TiSi₂ (titanium disilicide) [Fddd], isolated 0.64 nm thick (001) slab, short axis a, long axis c, 3 layers of atoms, ordered F adsorption on the top surface only, areal density 5.1 at./nm², temperature 300 K, transport direction [1-10] by PBEsol on rescaled r2SCAN geometries (remark: not checked against measurements; functionals differ widely on its moments) → width-normalized ballistic conductance at ΔEF = -0.2 eV 2.88 G₀/nm, width-normalized ballistic conductance at ΔEF = -0.1 eV 3.09 G₀/nm, width-normalized ballistic conductance at ΔEF = +0.1 eV 3.72 G₀/nm, width-normalized ballistic conductance at ΔEF = +0.2 eV 4.51 G₀/nm
TaN (tantalum(III) nitride) [P-6m2], isolated 1.88 nm thick (0001) slab, 13-atomic-layer slab, Ta termination on both surfaces, 300 K, current ∥ [1-100] by PBEsol on rescaled r2SCAN geometries (remark: not checked against measurements; functionals differ widely on its moments) → ballistic conductance normalised to width 8.78 G₀/nm, G_ballistic/A 0.364 ×10¹⁵ S/m², specific ballistic conductance (G/A) divided by its bulk value 7.86, conductivity ratio σ/σ_bulk assuming equal, constant relaxation times 7.28